Compound  Space group  Case  Method  Remark  Result
(101) tetragonal Rh4Ni surface  I4/m  d_slab = 9.4 Å  r2SCAN+rVV10  -  electronic density of states near the Fermi level (within about 0.2 eV) 1.554 states/eV per atom
Ge5Si4C  Imm2  neutral Si-on-Ge antisite (site 2 of 5), 50-atom cell  GFN1-xTB (tight binding)  -  electronic density of states near the Fermi level (within about 0.4 eV) 0.100 states/eV per atom
rhombohedral GaAl6PAs6  R3m  neutral Al self-interstitial, relative to the pure elements, supercell of 42 atoms  LDA  doubtful: it includes the strain energy of another functional's geometry  energy of formation 2.50 eV
(11-20) trigonal GaAl3As3Sb surface  P3m1  d_slab = 6.1 Å  LDA  doubtful: it includes the strain energy of another functional's geometry  E_surf 0.77 J m-2
rhombohedral PbGe2Br6  R-3m  neutral Li in an interstitial position, cell size N_atoms = 36  r2SCANh  -  calculated occupied-unoccupied gap 0.000 eV
TiCo4Au  F-43m  Cu substituting for Au, 1 in 4  r2SCAN  doubtful  a-axis lattice constant 6.697 Å; average distance from the dopant site to its 16 nearest neighbors 2.786 Å; per-atom volume change ΔV/V_0 -1.381 %
trigonal BaFeO6I  P312  -  BLYP+U  not the ground state  maximum spin magnetic moment on a single atom 4.310 μ_B
rhombohedral Ta2VFe3  R-3m  neutral antisite Ta on the vanadium sublattice, cell size N_atoms = 24  r2SCAN  doubtful  average displacement of first-nearest-neighbor atoms away from the defect site 0.052 Å; largest displacement magnitude among host-lattice atoms 0.054 Å
(100) tetragonal TiPtAu surface  P4/nmm  d_slab = 10.1 Å  AM05  -  vacuum work function 3.92 eV
(001) tetragonal Ta3Mo surface  P4/nmm  d_slab = 13.0 Å  HSE06  -  vacuum work function 3.93 eV
D88 Zr5Si3  -  Cr at the Zr position (8-fold site), substitution level 1/20  r2SCAN  -  energy of substitution 1.65 eV
(010) monoclinic Ir7Rh3 surface  C2/m  d_slab = 7.6 Å  LDA  -  calculated bandgap energy 0.00 eV
rhombohedral SrZn3Sb3  R-3  neutral Sr monovacancy, relative to the pure elements, supercell of 28 atoms  PET-OMat-S (machine-learned potential)  -  energy of formation 3.12 eV
tetragonal TiMo8  I4/mmm  neutral Mo monovacancy (next to 6 Mo and 2 Ti), cell size N_atoms = 27  GAM  -  electronic density of states near the Fermi level (within about 0.4 eV) 0.707 states/eV per atom
(11-20) trigonal LiCeCu2P2 surface  P-3m1  d_slab = 5.9 Å  PBEsol  doubtful  electronic density of states near the Fermi level (within about 0.2 eV) 1.464 states/eV per atom
Ca2Au3Ga4Al  P-4m2  neutral O interstitial, 30-atom cell  r2SCAN  -  largest displacement magnitude among host-lattice atoms 0.351 Å
tetragonal LaYBi  P4/nmm  -  PBEsol  -  electronic density of states near the Fermi level (within about 0.4 eV) 1.107 states/eV per atom
triclinic Cu4In4TeSe3S4  P1  -  LDA  -  calculated bandgap energy 0.00 eV
triclinic Y25Sb5Se18Cl2  P1  middle pair  PET-MAD-S 1.6 (machine-learned potential)  -  pair interaction energy (negative = attractive) -0.120 eV
monoclinic ordered Ga2S1.5Te1.5  Cm  -  HSE06+D3(BJ)  -  calculated bandgap energy 0.00 eV
TlSe-type KInS2  I4/mcm  -  r2SCAN+SOC  -  conduction-band effective mass 0.31 m_e
delafossite silver indium oxide  R-3m  Zn at the In position, substitution level 1/7  r2SCAN+D3(BJ)-ATM  doubtful  total spin magnetic moment of the cell 0.981 μ_B
Ca6AuZn5  C2/m  -  PBEsol  -  electronic density of states near the Fermi level (within about 0.4 eV) 0.662 states/eV per atom
wolframite-type magnesium molybdate  P2/c  Pd at the Mo position, substitution level 1/4  r2SCAN  -  energy of substitution 9.44 eV